[DFT-r2SCAN] Al3PSe3 (#7): ε_elec from r2SCAN = 5.96
[r²SCAN+U+rVV10] NaCrCl3 (#20): formation energy = -1.59 eV/atom
[DFT-r2SCAN] AgCu3S2 (#4): crystal density = 5.49 g/cc, decomposition energy (negative if stable) = 61 meV per atom, cohesive energy (E_coh) = 3.57 eV/atom
[diffusion Monte Carlo on cohesion (with LDA's fixed nodes, against r²SCAN)] RbKO (#216): ΔE_coh (DMC − DFT) = 0.03 eV/atom